Crystal  Symmetry  Method  Remark  Formation energy per atom [eV/atom]
Nb2Ta2As5P3  P1, No. 1  r²SCAN+rVV10+SOC  doubtful: it includes the strain energy of another functional's geometry  -0.6